First-principles data

formula & space group & case & theory & remark & integrated spin density summed over all H sites [electrons] & integrated spin density summed over all Hf sites [electrons] & integrated spin density summed over all La sites [electrons] & integrated spin density summed over all O sites [electrons] & integrated spin density summed over all Si sites [electrons] \\
\hline
HfSiO4 & I41/amd & La on Hf's site next to interstitial H, charge +2, spin 1, about C1 symmetry & DFT-HSE06 & the defect's images may have set the spin's place & 0.00 & -0.04 & 0.01 & 2.06 & -0.02 \\